Calculated properties

r²SCAN-D4//ωB97X-D3(BJ) run on gas-phase dissociation SiCl2(NMe2)2 → SiCl2(NMe2) + NMe2 (remark: not checked against measurements) finished: BDE(0 K) = 3.79 eV
B2GP-PLYP-D3(BJ)//ωB97X-D3(BJ) run on the gas-phase dissociation i-C3F7CN → (CF3)2CCN + F, parent molecule: heptafluoroisobutyronitrile (remark: not checked against measurements) finished: BDE(0 K) = 4.10 eV
PBE0-D3(BJ)//ωB97X-D3(BJ) run on dissociation of IrOCl2 into IrOCl and Cl in the gas phase (remark: not checked against measurements) finished: BDE(0 K) = 3.18 eV
r²SCAN-D4//ωB97X-D3(BJ) run on HfCl4(CO)(g) dissociating to HfCl4(g) and CO(g) (remark: not checked against measurements) finished: BDE(0 K) = 0.28 eV
PBE0-D3(BJ)//ωB97X-D3(BJ) run on gas-phase dissociation InMe2(GeH3) → InMe2 + GeH3 (remark: not checked against measurements) finished: BDE(0 K) = 2.58 eV
B2GP-PLYP-D3(BJ)//ωB97X-D3(BJ) run on dissociation of AlHCl into AlH and Cl in the gas phase (remark: not checked against measurements) finished: BDE(0 K) = 3.66 eV
B2GP-PLYP-D3(BJ)//ωB97X-D3(BJ) run on dissociation of HfCl2I into HfCl2 and I in the gas phase (remark: not checked against measurements; includes a large, rough spin-orbit shift; spin-contaminated) finished: BDE(0 K) = 3.79 eV
B2GP-PLYP-D3(BJ)//ωB97X-D3(BJ) run on gas-phase dissociation tmeda → (CH3)2NCHCH2N(CH3)2 + H, parent molecule: tetramethylethylenediamine (remark: not checked against measurements) finished: BDE(0 K) = 3.69 eV
r²SCAN-D4//ωB97X-D3(BJ) run on dissociation of RuI(CO) into Ru(CO) and I in the gas phase (remark: not checked against measurements; includes a large, rough spin-orbit shift; a ground state's spin is unsure) finished: BDE(0 K) = 2.48 eV
CCSD(T)//ωB97X-D3(BJ) run on dissociation of SiI3 into SiI2 and I in the gas phase (remark: not checked against measurements) finished: BDE(0 K) = 1.46 eV
B2GP-PLYP-D3(BJ)//ωB97X-D3(BJ) run on dissociation of IrClBr3 into IrBr3 and Cl in the gas phase (remark: not checked against measurements; a ground state's spin is unsure) finished: BDE(0 K) = 2.40 eV
CCSD(T)//ωB97X-D3(BJ) run on dissociation of TiOCl into TiCl and O in the gas phase (remark: not checked against measurements; some of this molecule's thresholds have a large triples correction) finished: BDE(0 K) = 7.22 eV
B2GP-PLYP-D3(BJ)//ωB97X-D3(BJ) run on dissociation of MoF2(OH) into MoF(OH) and F in the gas phase (remark: not checked against measurements) finished: BDE(0 K) = 5.49 eV
PBE0-D3(BJ)//ωB97X-D3(BJ) run on gas-phase dissociation Mo(MeCp)(CO)(NO) → Mo(CO)(NO) + MeCp (remark: not checked against measurements; the double hybrid and the other functionals disagree; a ground state's spin is unsure) finished: BDE(0 K) = 4.39 eV
B2GP-PLYP-D3(BJ)//ωB97X-D3(BJ) run on gas-phase dissociation MoCp2Cl2 → MoCpCl2 + Cp (remark: not checked against measurements) finished: BDE(0 K) = 3.13 eV
r²SCAN-D4//ωB97X-D3(BJ) run on NbF5(OH2)(g) dissociating to NbF5(g) and H2O(g) (remark: not checked against measurements) finished: BDE(0 K) = 0.79 eV
B2GP-PLYP-D3(BJ)//ωB97X-D3(BJ) run on the gas-phase dissociation NEt → CH3CHN + H, parent molecule: ethylnitrene (remark: not checked against measurements) finished: BDE(0 K) = 1.25 eV
PBE0-D3(BJ)//ωB97X-D3(BJ) run on gas-phase dissociation SiF3(OMe) → SiF3 + OCH3 (remark: not checked against measurements) finished: BDE(0 K) = 5.08 eV
r²SCAN-D4//ωB97X-D3(BJ) run on the gas-phase dissociation Co(CO)2(NO)(OH2) → Co(CO)2(OH2) + NO (remark: not checked against measurements) finished: BDE(0 K) = 2.42 eV
B2GP-PLYP-D3(BJ)//ωB97X-D3(BJ) run on gas-phase dissociation Ru(PhEt) → Ru + PhEt, PhEt: ethylbenzene (remark: not checked against measurements; an atom's spin-orbit lowering may be too small) finished: BDE(0 K) = 2.14 eV
CCSD(T)//ωB97X-D3(BJ) run on CoH(CO)3(g) dissociating to CoH(CO)2(g) and CO(g) (remark: not checked against measurements; some of this molecule's thresholds have a large triples correction) finished: BDE(0 K) = 1.91 eV
r²SCAN-D4//ωB97X-D3(BJ) run on the gas-phase dissociation P(vinyl)2 → P(vinyl) + C2H3 (remark: not checked against measurements) finished: BDE(0 K) = 3.22 eV
B2GP-PLYP-D3(BJ)//ωB97X-D3(BJ) run on dissociation of AlCl2(NCO) into AlCl(NCO) and Cl in the gas phase (remark: not checked against measurements) finished: BDE(0 K) = 4.96 eV
r²SCAN-D4//ωB97X-D3(BJ) run on the gas-phase dissociation SeOCl2 → SeOCl + Cl (remark: not checked against measurements) finished: BDE(0 K) = 2.28 eV
CCSD(T)//ωB97X-D3(BJ) run on gas-phase dissociation AsMe2(NHMe) → AsMe2 + NHMe (remark: not checked against measurements) finished: BDE(0 K) = 2.72 eV
PBE0-D3(BJ)//ωB97X-D3(BJ) run on gas-phase dissociation MoMeF3 → MoMeF2 + F (remark: not checked against measurements) finished: BDE(0 K) = 4.97 eV
PBE0-D3(BJ)//ωB97X-D3(BJ) run on TaF5(OH2)(g) dissociating to TaF5(g) and H2O(g) (remark: not checked against measurements) finished: BDE(0 K) = 0.83 eV
CCSD(T)//ωB97X-D3(BJ) run on dissociation of C2F5Br into CF3CFBr and F in the gas phase, parent molecule: bromopentafluoroethane (remark: not checked against measurements) finished: BDE(0 K) = 4.94 eV
r²SCAN-D4//ωB97X-D3(BJ) run on gas-phase dissociation EtPO3H2 → CH3CH2P(O)OH + OH, parent molecule: ethylphosphonic acid (remark: not checked against measurements) finished: BDE(0 K) = 4.85 eV
PBE0-D3(BJ)//ωB97X-D3(BJ) run on dissociation of MoSF into MoF and S in the gas phase (remark: not checked against measurements) finished: BDE(0 K) = 4.49 eV
B2GP-PLYP-D3(BJ)//ωB97X-D3(BJ) run on dissociation of BrF3 into BrF2 and F in the gas phase (remark: not checked against measurements) finished: BDE(0 K) = 2.24 eV
ωB97M-V//ωB97X-D3(BJ) run on gas-phase dissociation ZnEtCl → ZnEt + Cl (remark: not checked against measurements) finished: BDE(0 K) = 4.66 eV